Compound; Space group; System; Method; Result
HfSi3C4; P3m1, No. 156; 20 GPa; PET-OMAD-S (machine-learned potential); volume 11 Å³ per atom
Si8C7Ge; Pm, No. 6; ε_biax = +2% in the (100) plane; GGA-PBEsol; "lattice constant a 5.502 Å; lattice constant b 3.187 Å; lattice constant c 10.89 Å; density 3.376 g/cm³; mean distance to the nearest neighbour 1.930 Å; shortest distance from C to its first shell of neighbours 1.870 Å"